{"formula": "Al2WSiON4", "sg": "P3m1, no. 156", "xc": "r2SCAN", "magnetic moment [Bohr magnetons per atom]": 0.00}
{"formula": "ordered Cd0.25Zn0.75Se(010) surface", "sg": "Pmn2_1, no. 31", "xc": "r2SCAN+rVV10", "surface energy γ [J m⁻²]": 0.48}
{"formula": "SrTi(BO3)2", "sg": "R-3", "xc": "r2SCAN", "volume per atom [A^3/atom]": 11.3}
{"formula": "RuRhAl4", "sg": "P4/mmm, no. 123", "xc": "r2SCAN", "B_0 [GPa]": 177}
{"formula": "MgCd2Te3", "sg": "Cc, no. 9", "xc": "r2SCAN+rVV10", "magnetic moment [Bohr magnetons per atom]": 0.00}
{"formula": "beta-NaFeO2-type LiGaS2", "xc": "r2SCAN", "magnetic moment [Bohr magnetons per atom]": 0.00}
{"formula": "CaMn2N2", "sg": "P-3m1, no. 164", "xc": "r2SCAN", "magnetic moment [Bohr magnetons per atom]": 0.00}
{"formula": "Li2PbSiTe4(211) surface", "sg": "I-42m, no. 121", "xc": "r2SCAN+rVV10", "surface energy γ [J m⁻²]": 0.39}